DFT results

compound & space group & system & method & remark & result \\
\hline
RuCo4 & I4/m & - & DFT-PBEsol & doubtful & N(E) within ~0.2 eV of E$_{F}$ 1.440 states/eV per atom; spin polarisation of the electronic states near the Fermi level -13.76 % \\
ordered PuAs$_{0.75}$P$_{0.25}$ & Pm$\bar{3}$m, no. 221 & +1% biaxial strain in the (001) plane & MGGAC & - & N(E) within ~0.2 eV of E$_{F}$ 1.270 states/eV per atom; spin polarisation of the electronic states near the Fermi level 89.12 %; largest atomic spin magnetic moment 5.010 μ_B \\
NiAs-type PtSb & P63/mmc & - & AM05 & - & N(E) within ~0.2 eV of E$_{F}$ 0.450 states/eV per atom; mean carrier speed at the Fermi energy 7.687 10⁵ m/s \\
Cr$_{3}$Al$_{4}$ & I4/mmm, no. 139 & -2.4% biaxial strain in the (001) plane & SCAN & - & N(E) within ~0.2 eV of E$_{F}$ 0.322 states/eV per atom; spin polarisation of the electronic states near the Fermi level -12.85 %; largest atomic spin magnetic moment 2.293 μ_B; E$_{strain}$ 13.24 meV per atom; avg. in-plane stress (+ = tension) -6.876 GPa \\
ReNb$_{2}$Se$_{4}$Te$_{2}$ & P3m1 & - & DFT (LDA) & - & N(E) within ~0.2 eV of E$_{F}$ 0.893 states/eV per atom \\
MoCo$_{3}$Si$_{5}$ & P3m1, no. 156 & - & mBEEF & - & N(E) within ~0.2 eV of E$_{F}$ 0.177 states/eV per atom \\
Ba$_{2}$CuO$_{2}$Cl$_{2}$ & I4/mmm, no. 139 & - & DFT-r2SCAN & - & N(E) within ~0.2 eV of E$_{F}$ 0.126 states/eV per atom \\
Ta$_{2}$PdS$_{6}$ & C2/m, no. 12 & -0.75% biaxial strain in the (001) plane & r²SCAN+D3(BJ) & - & N(E) within ~0.2 eV of E$_{F}$ 0.102 states/eV per atom; E$_{strain}$ 0.944 meV per atom; avg. in-plane stress (+ = tension) -0.987 GPa \\